Computed values

When CsBiMoSe5 (space group P4/nmm, #129) is calculated with r²SCAN, the density is 5.83 g/cm³, the energy above competing phases is 346 meV/atom, the cohesive energy is 3.06 eV/atom and the states at Fermi level is 0.18 per eV per atom.
When Cu2AsF (space group P-1, #2) is calculated with r2SCAN+rVV10, the density is 6.37 g/cm³, the energy above competing phases is 43 meV/atom, the cohesive energy is 3.77 eV/atom and the states at Fermi level is 0.22 per eV per atom.
We ran r²SCAN on V5Al2C3 (space group R-3m, #166) and found that its density is 5.08 g/cm³, its energy above competing phases is 3 meV/atom, its cohesive energy is 5.94 eV/atom and its states at Fermi level is 0.50 per eV per atom.
When HfTa2W4 (space group P63/mmc) is calculated with r²SCAN, the density is 16.91 g/cm³, the energy above competing phases is 374 meV/atom, the cohesive energy is 7.49 eV/atom and the states at Fermi level is 1.01 per eV per atom.
We ran r²SCAN on Fe2Al2Si3 (space group C2/m, #12) and found that its density is 4.36 g/cm³, its energy above competing phases is 59 meV/atom, its cohesive energy is 4.56 eV/atom and its states at Fermi level is 0.40 per eV per atom.
We ran r²SCAN on Hf4PtSi5 (space group C2/m, #12) and found that its density is 10.60 g/cm³, its energy above competing phases is 65 meV/atom, its cohesive energy is 6.24 eV/atom and its states at Fermi level is 0.28 per eV per atom.
We ran r²SCAN on Mn4WN5 (space group I-4) and found that its density is 6.50 g/cm³, its energy above competing phases is 29 meV/atom, its cohesive energy is 5.06 eV/atom and its states at Fermi level is 0.34 per eV per atom.
We ran r2SCAN+rVV10 on Hf2Te5 (space group P-3m1, #164) and found that its density is 7.54 g/cm³, its energy above competing phases is 22 meV/atom, its cohesive energy is 4.52 eV/atom and its states at Fermi level is 0.13 per eV per atom.
When Sc2Si5Sb3 (space group Cmcm, #63) is calculated with r2SCAN+rVV10, the density is 4.17 g/cm³, the energy above competing phases is 98 meV/atom, the cohesive energy is 4.44 eV/atom and the states at Fermi level is 0.12 per eV per atom.
When ScTi2Mn (space group P4/mmm) is calculated with r²SCAN, the density is 4.38 g/cm³, the energy above competing phases is 14 meV/atom, the cohesive energy is 4.20 eV/atom and the states at Fermi level is 0.38 per eV per atom.
We ran r²SCAN on SrZnGa2S5 (space group Pna2_1, #33) and found that its density is 3.62 g/cm³, its energy above competing phases is 82 meV/atom and its cohesive energy is 3.84 eV/atom.
We ran r²SCAN on Ba(IO3)2 (space group P-3) and found that its density is 4.75 g/cm³, its energy above competing phases is 41 meV/atom and its cohesive energy is 3.50 eV/atom. Experiment gives Ba(IO3)2 (C2/c) a density of 5.23 g/cm³ (293 K).
We ran r2SCAN+rVV10 on Ru2AgP3 (space group Pm) and found that its density is 7.60 g/cm³, its energy above competing phases is 84 meV/atom, its cohesive energy is 5.01 eV/atom and its states at Fermi level is 0.23 per eV per atom.
We ran r²SCAN on W3Ru3Cd (space group Cm, #8) and found that its density is 14.64 g/cm³, its energy above competing phases is 72 meV/atom, its cohesive energy is 6.22 eV/atom and its states at Fermi level is 0.63 per eV per atom.
We ran r2SCAN+U on YPtCrO5 (space group P-1, #2) and found that its density is 7.94 g/cm³ and its energy above competing phases is 107 meV/atom.
When CaMnAl2O6 (space group Cmcm) is calculated with r2SCAN+U, the density is 3.57 g/cm³ and the energy above competing phases is 13 meV/atom.
When Pd2Au2MoTe5 (space group P-3, #147) is calculated with r2SCAN+rVV10, the density is 9.41 g/cm³, the energy above competing phases is 75 meV/atom, the cohesive energy is 3.70 eV/atom and the states at Fermi level is 0.38 per eV per atom.
When NdZr3Ta2 (space group C2/m, #12) is calculated with r²SCAN, the density is 9.28 g/cm³, the energy above competing phases is 78 meV/atom and the states at Fermi level is 1.11 per eV per atom.
When Y3AlN4 (space group Cmcm, #63) is calculated with r²SCAN, the density is 5.26 g/cm³, the energy above competing phases is 209 meV/atom and the cohesive energy is 6.06 eV/atom.
When Mo3PN4 (space group R3m, #160) is calculated with r2SCAN+rVV10, the density is 7.45 g/cm³, the energy above competing phases is 9 meV/atom, the cohesive energy is 5.72 eV/atom and the states at Fermi level is 0.29 per eV per atom.
We ran r²SCAN on CoNi2Ge2 (space group P2_1/m, #11) and found that its density is 8.34 g/cm³, its energy above competing phases is 29 meV/atom, its cohesive energy is 4.54 eV/atom and its states at Fermi level is 0.40 per eV per atom.
We ran r²SCAN on CaTaWC (space group Amm2, #38) and found that its density is 8.89 g/cm³, its energy above competing phases is 113 meV/atom, its cohesive energy is 6.64 eV/atom and its states at Fermi level is 0.43 per eV per atom.
We ran r2SCAN+U on InTiIrO5 (space group P-1, #2) and found that its density is 7.77 g/cm³ and its energy above competing phases is 135 meV/atom.
When La2HfO4 (space group P63/mmc) is calculated with r²SCAN, the density is 7.74 g/cm³, the energy above competing phases is 207 meV/atom, the cohesive energy is 6.93 eV/atom and the states at Fermi level is 0.42 per eV per atom.
We ran r2SCAN+rVV10 on Nb2MnH2 (space group P-3, #147) (NM calculation) and found that its density is 7.99 g/cm³, its cohesive energy is 4.28 eV/atom and its states at Fermi level is 0.735 per eV per atom.
When ordered Mg1.5Zn0.5Co (space group Fd-3m, #227) is calculated with r2SCAN+rVV10, the density is 4.35 g/cm³, the energy above competing phases is 73 meV/atom, the cohesive energy is 2.82 eV/atom and the states at Fermi level is 0.45 per eV per atom.
We ran r²SCAN on In2W2O5 (space group P2_1, #4) and found that its density is 8.31 g/cm³, its energy above competing phases is 74 meV/atom, its cohesive energy is 5.56 eV/atom and its states at Fermi level is 0.19 per eV per atom.
We ran r²SCAN on hexagonal CsMgCl3 (space group P6_3/mmc, #194) and found that its density is 3.07 g/cm³, its energy above competing phases is -31 meV/atom and its cohesive energy is 3.54 eV/atom. In experiments on it, the density is 3.07 g/cm³ (hexagonal, CsNiCl3 type, single crystal, directly measured density).
We ran r2SCAN+rVV10 on Ag2BiGeO5 (space group P-1) and found that its density is 7.09 g/cm³.
When PtTiSF6 (space group P-1, #2) is calculated with r2SCAN+U+rVV10, the density is 5.01 g/cm³ and the energy above competing phases is 49 meV/atom.
When Cu5ScO4 (space group P2_1/c, #14) is calculated with r²SCAN, the density is 5.54 g/cm³, the energy above competing phases is 59 meV/atom and the cohesive energy is 4.78 eV/atom.
When Ag2Zn3O4 (space group Pmmm, #47) is calculated with r²SCAN, the density is 6.74 g/cm³, the energy above competing phases is 30 meV/atom, the cohesive energy is 3.50 eV/atom and the states at Fermi level is 0.10 per eV per atom.